Simulation summary

Task: estimate the hybrid DFT (HSE06) result for BaSi6ON8 in Imm2.
Answer: E_form -1.43 eV per atom

Q: What does derived from AMSET without the carriers' screening of phonons (r²SCAN's bands fitted to HSE06's, with spin-orbit coupling), and from the phonons' Boltzmann equation (r²SCAN+rVV10) give for In4SnTe7 in Pmn21?
A: The peak dimensionless figure of merit for electron carriers at room temperature with the calculated phonon thermal conductivity κph is 0.179.

Q: What does DFT (r2SCAN) give for Mn3Fe in Immm?
A: The highest magnetic moment on any atom is 3.30 μB, the saturation magnetization is 0.00 T and the absolute spin polarisation at the Fermi level is 0.00 %.

Q: What does hybrid DFT (HSE06) give for dolomite-type SrSn(BO3)2?
A: The largest principal value of the lattice thermal conductivity tensor at room temperature (HSE06) is 8.93 W/(m K).

Q: What does r²SCAN+rVV10 give for the (110) surface of Ag5Te3 in I4/mcm (remark: perhaps lowered by a distortion)?
A: The surface energy γ is 0.36 J/m².

Q: What does r²SCAN+rVV10 give for AlZr6N4 in Cmcm?
A: The E_form is -1.57 eV per atom.

Task: estimate the r²SCAN+U result for CaV2O6 in C2/m.
Answer: E_form -2.69 eV per atom
As measured, it has a formation enthalpy of -2335.5 kJ/mol (298 K).

Task: estimate the Boltzmann equation in r²SCAN, with Zn's mass set to 24.3 result for ZnGa2GeN4 in I-42m (temperature: 300, mass of: Zn, mass: 24.3).
Answer: off-diagonal share of the phonon thermal conductivity at room temperature from r2SCAN Boltzmann transport with one atomic species assigned a different mass 0.14 %, four-phonon contribution to the total scattering rate of heat-carrying phonons at room temperature with one element's mass modified (BTE, r2SCAN) 2.6 %, mean free path Λ50 at which the normalized cumulative κ_lat reaches 0.5 (r²SCAN BTE, one element's mass modified, T = 300 K) 394.5 nm, lattice thermal conductivity along the a axis at room temperature from the Boltzmann transport equation in r2SCAN with the atomic mass of one element changed 94.91 W/(m K), phonon thermal conductivity along the b axis at room temperature from r²SCAN Boltzmann transport calculations with the mass of one atomic species modified 94.91 W/(m K) and c-axis lattice thermal conductivity at room temperature from the Boltzmann transport equation in r2SCAN with the atomic mass of one element altered 103.06 W/(m K)

Q: What does r²SCAN, averaged at 300 K, over all directions give for rock-salt YN in Fm-3m?
A: The average hole effective mass is 0.51 m₀.

Task: estimate the DFT (r2SCAN) result for a (010)-oriented surface of AgCu2AsS4 in Pmn21.
Answer: valence band maximum below the vacuum level 5.42 eV

Q: What does DFT (r2SCAN) give for V2NiGa in Immm?
A: The √⟨v_F²⟩ is 3.25 10⁵ m/s, the a-axis plasma energy ħω_p is 3.78 eV, the b-axis plasma energy ħω_p is 4.64 eV and the intraband plasma frequency for c-axis polarisation is 2.51 eV.

Task: estimate the optB86b-vdW result for NOBr in P21/c.
Answer: E_form -0.01 eV per atom

Q: What does r²SCAN+D4 give for the (10-14) surface of P2Te3 in R-3m?
A: The surface energy γ is 0.17 J/m².

Task: estimate the isotropic Eliashberg theory in PBEsol result for TmZr2Sn in Cmcm.
Answer: isotropic Eliashberg Tc 0.0 K

Q: What does BSE on r²SCAN give for HfSnO4 in Cmmm?
A: The O K-edge linear dichroism is 2.62 Mb and the E_CBM − E_peak for the first O K-edge XANES peak (BSE) is -0.5 eV.

Task: estimate the GW (G0W0 from r²SCAN) result for MgCd2Te3 in Cc (start: r²SCAN).
Answer: theoretical band-gap energy 2.53 eV